Calculated properties

| Crystal | Space group | Theory | μ_e (n = 10¹⁹ cm⁻³, 300 K, AMSET) [cm2/V·s] | Polar optical phonon scattering rate of electrons in the pure crystal at 300 K [per ps] | Fraction of electron scattering due to polar phonons in the pure crystal at 300 K [%] |
|---|---|---|---|---|---|
| RbCuPdSe5 | P21/m | AMSET (r²SCAN's bands fitted to HSE06's, with spin-orbit coupling) | 19 | 122.3 | 99 |
| Ba2AsI | R-3m | AMSET (r²SCAN's bands fitted to HSE06's, with spin-orbit coupling) | 61 | 167.6 | 98 |